Calculated properties

Compound, Space group, Case, Method, Remark, Energy of substitution [eV]
CuNiP, "F4̄3m, No. 216", "Au-on-Ni substitution, substituted fraction x = 1/8", mBEEF, doubtful: it includes the strain energy of another functional's geometry, 1.24